Simulation summary

r2SCAN predicts that Y8GaP3Se4 [R-3m] has a wavelength (dip in reflectance) of 560 nm and a reflectance (dip in reflectance) of 22 %.

r2SCAN predicts that MgRu4Sn6 [I-42m] has a wavelength (dip in reflectance) of 620 nm and a reflectance (dip in reflectance) of 40 %.